Simulation summary

compound  symmetry  case  functional  remark  result
Sr2CaMoN4  Pmn21  neutral Ca-on-Sr antisite, 32-atom cell, from the pure elements  LDA  doubtful: it includes the strain energy of another functional's geometry  energy of formation -0.19 eV
Sn$_2$Si$_5$C$_4$Ge$_3$  P1, No. 1  -  LDA  -  DOS within ~0.4 eV of E$_F$ 0.126 states/eV per atom